Computed values

At the PBEsol+D3(BJ) level, CsIF2 in P63/mmc, no. 194 shows a C44 of -1.93 GPa.